## the reaction Si2* → 2 Si* on Si-terminated MnP-type RhSi(011) (axes b < a < c)
harmonic transition-state theory on RPBE//rev-vdW-DF2 results
log10(kf/s⁻¹) at 200 °C: 12.0
log10(kf/s⁻¹) at 300 °C: 12.1
log10(kf/s⁻¹) at 400 °C: 12.2
log10 of the reverse rate coefficient in s⁻¹ per surface site at 300 °C, for unit coverages of the reacting species: 7.0

## N2H4 adsorbed on Mo(110) precovered with 2.9 (CH3)3CN per nm², 1.75 nm² cell
rev-vdW-DF2 results
remark: this method missed its lab check on clean surfaces; the clean surface's cell may differ in width
change in E_ads with respect to the pristine surface (positive = less strongly bound): 0.75 eV

## gas-phase reaction [HfPh4]2 → 2 HfPh4
PBE0-D3(BJ) results
remark: not checked against measurements
ΔH_298K of dissociation: 80.5 kJ/mol
entropy of reaction at 298 K and 1 bar: 269 J/(mol K)

## gas-phase reaction Mo(MeCp)(CO)2(NO) + Si(OH)(NH2)3 → Mo(OSi(NH2)3)(CO)2(NO) + MeCpH, second reactant: a molecular model of a silanol on nitride; surface modeled: silicon nitride; MeCpH: 1-methylcyclopentadiene
ωB97M-V//ωB97X-D3(BJ) results
remark: another of the model's groups binds in the highest saddle, which may lie too low
Eckart-barrier tunneling enhancement factor at the highest saddle point at 100 °C: 1
Eckart-barrier tunneling enhancement factor at the highest saddle point at 200 °C: 1
Eckart-barrier tunneling enhancement factor at the highest saddle point at 300 °C: 1
Eckart-barrier tunneling enhancement factor at the highest saddle point at 400 °C: 1

## bare TiN(100) surface, reaction [C5H7O2]* + RuCp2 → C5H5* + [C5H7O2]Ru(C5H5)* (RuCp2 = bis(cyclopentadienyl)ruthenium) at a full inhibitor layer of acetylacetone (enol) (bound by Hacac → C5H7O2* + ½ H2; 3.4 per nm²), less one molecule per cell,, 1.78 nm² supercell, gas pressure 10 Pa
transition-state theory on optB88-vdW//r2SCAN+rVV10 results
remark: not checked against measurements; from a constrained structure, not a true saddle; with estimated vibrations
common logarithm of the forward reaction rate coefficient (per second, from the adsorbed state) at 250 °C: -34.5

## free-standing (100) slab of monoclinic (P21/c) Hf0.5Zr0.5O2 with 6 cation layers, layer-by-layer Hf/Zr alternation, 1 O-to-NH substitution(s) per surface in a 27 Å² cell
r2SCAN+rVV10 results
remark: not checked against measurements; sensitive to the arrangement of H
magnitude of the vacuum-level step across the film: 0.02 eV
IP − IP_bare (each from the bulk valence band edge and averaged over both faces): -1.48 eV

## an adlayer of CH3O on Ni/Si-terminated NiSi(010) (axes b < a < c), 1.16 nm² cell
rev-vdW-DF2 results
remark: the surface itself rearranges
work function of the adsorbate-covered surface at 8.7 per nm²: 3.27 eV
adsorbate Bader charge, averaged over the adlayer, at 8.7 adsorbates/nm²: -0.81 e
work function of the adsorbate-covered surface at 9.5 per nm²: 3.21 eV
adsorbate Bader charge, averaged over the adlayer, at 9.5 adsorbates/nm²: -0.81 e

## α-quartz silicon dioxide, pair made of the F interstitial and the F interstitial (F(i)–F(i)), charge -1, spin 1/2, about C1 symmetry, nucleus: O with 2 Si at 1.61 to 1.62 Å, 2.61 Å from the atom with the most spin
HSE results
remark: this charge is never the stable one; HSE06, which gave the structure, may spread the hole too far
¹⁷O HFC principal value Aii (lowest in magnitude): -5.67 MHz
¹⁷O principal hyperfine coupling constant (middle by magnitude): -5.85 MHz
¹⁷O A-tensor eigenvalue of largest magnitude: -19.0 MHz
core-polarization contribution to the ¹⁷O isotropic hyperfine coupling constant: 3.30 MHz

## clean InP(110) surface with an adsorbed Al_6 cluster, energetically best mounded or standing shape
r2SCAN+rVV10 results
remark: may include a change of the surface itself
minimum Al–Al distance within the cluster: 2.60 Å
shortest distance to a surface P atom: 2.34 Å
cluster net charge from Bader analysis: 4.52 e
net spin magnetisation of the cluster by Hirshfeld partitioning: 0.0 μB
adhesion energy from a single-point free-cluster reference at the supported geometry (positive if bound): 8.09 eV

## bare W(110), reaction [C4H12NSi]* + MoCp2H2 → H* + [C4H12NSi]MoH(C5H5)2* (MoCp2H2 = bis(cyclopentadienyl)dihydridomolybdenum) at a full inhibitor layer of bis(dimethylamino)dimethylsilane (bound by SiMe2(NMe2)2 → SiC4H12N* + C2H6N*; 1.3 per nm²), 1.48 nm² cell, gas at 10 Pa
transition-state theory on r2SCAN+rVV10 results
remark: not checked against measurements; from a constrained structure, not a true saddle; with estimated vibrations
log10 of the attempt frequency for reaction from the adsorbed state in s⁻¹ at 250 °C: 12.0
common logarithm of the forward reaction rate coefficient (per second, from the adsorbed state) at 250 °C: -10.6

## In-Zn-O in the amorphous phase (In:Zn at. ratio 1:3), Zn atom (bonded to 4 O at 1.93 to 1.98 Å) (the lower in coupling of 2 such), melt-quench model no. 2, without defects
HSE06 on r2SCAN geometries results
remark: such values missed their lab check; a learned potential made the glass
C_Q (e²qQ/h) of ⁶⁷Zn: -13.3 MHz

## gas-phase reaction MoOCl4 + N2H4 → MoO(NH2NH)Cl3 + HCl
ωB97X-D3(BJ) results
entropy of activation at 298 K and 1 bar (singlet pathway, from separated reactants): -178.4 J/(mol K)
zero-point energy correction to the activation enthalpy from separated reactants (singlet pathway): -5.3 kJ/mol

## In2O3 (bixbyite), (111) surface, no adsorbates, reaction In* + 3 HCl(g) + TMEDA(g) → In vacancy holding 3 H + InCl3(TMEDA)(g) (TMEDA = tetramethylethylenediamine) at a top In atom (originally bonded to 5 O), lateral cell area of 1.78 nm²
HSE06-D3(BJ)//r2SCAN+rVV10 results
remark: not checked against measurements; the last uptake includes an O atom's return to its site
overall energy of reaction per atom etched: -3.31 eV

## Fe + Tc system (two neutral atoms in free space), lowest-energy spin-unrestricted solution found
scalar-relativistic MP2 results
remark: unlike r2SCAN's
N↑ − N↓ at 1.4 Å separation: 3
N↑ − N↓ at 1.6 Å separation: 1

## H/Si(001)-(2×1), gain peak (mostly the symmetric B-H stretch of BH2 bonded to two Ge) in the infrared difference spectrum (after less before, reacting groups only, field normal to the surface, 20 cm-1 line width) of the step BH3(g) + H* → BH2* + H2(g) (at a surface Ge atom next to Ge), lateral cell size 2.4 nm²
r2SCAN+rVV10 results
remark: the product may have lower forms
harmonic wavenumber: 2500 cm^-1

## gas-phase reaction In(SiH3)3 → In(SiH3)2 + SiH3
a collision-limit estimate on r2SCAN-D4//PBE0-D3(BJ) results
remark: not checked against measurements
log10 of an upper bound on the high-pressure rate constant in s⁻¹ at 200 °C: -7.4
log10 of an upper bound on the high-pressure rate constant in s⁻¹ at 300 °C: -2.8
log10 of an upper bound on the high-pressure rate constant in s⁻¹ at 400 °C: 0.3